{"formula": "RhPd6Ag", "sg": "P4/mmm", "xc": "r²SCAN", "bulk elastic modulus [GPa]": 176}
{"formula": "podlesnoite (BaCa2(CO3)2F2)", "xc": "r²SCAN", "ΔE(VB1–VB2) [eV]": 0.02}
{"formula": "Ba2ScMoO6", "sg": "I4/mmm", "xc": "r²SCAN+U", "barium electric field gradient (V_zz) [×10²¹ V/m²]": -3.64, "barium electric field gradient (EFG) asymmetry parameter": 0.00, "Ba quadrupolar coupling magnitude [MHz]": 20.8, "maximum barium nuclear quadrupole resonance (NQR) frequency [MHz]": 10.4, "scandium electric field gradient (V_zz) [×10²¹ V/m²]": 2.03, "scandium electric field gradient (EFG) asymmetry parameter": 0.00}
{"formula": "MgAtBr", "sg": "C2/m", "xc": "r²SCAN+SOC", "valence-band spin splitting Δ_v [meV]": 0.00, "valence-band spin-splitting strength α_v [eV Å]": 0.00, "conduction-band spin splitting Δ_c [meV]": 0.00, "SOC-induced spin-splitting parameter α (conduction band) [eV Å]": 0.00}